First-principles data

SnGe3Se3Te in #38 by HSE06+BSE => median energy of the optical transitions 1.724 eV